W4Mo5 (I4/mmm, no. 139), chromium atom occupying a tungsten lattice site, sublattice concentration 1/12 / HSE06 / DOS within ~0.4 eV of EF 0.450 states/eV per atom
LaCoPbGeSi (Imm2, no. 44) / AM05 / DOS within ~0.4 eV of EF 0.403 states/eV per atom